1. clean Cu(100), ordered monolayer of the alkyne C10H18 (R-C≡CH → RCC* + ½ H2, R = octyl), molecular coverage 5.26 nm⁻², 2 per periodic cell: optB88-vdW on rev-vdW-DF2 geometries (remark: this kind of calculation missed its lab check; such changes were mostly too negative; noisy by about 0.05 eV) change in work function on coating -1.89 eV